Computed values

Crystal, Space group, System, Method, DOS within ~0.4 eV of EF [states/eV per atom]
CdSeSnTe, R3m, "neutral tellurium monovacancy (V(Te)), supercell of 28 atoms", rev-vdW-DF2, 0.255
Ta2Pt9Al, P4/mmm, -, PBEsol, 0.644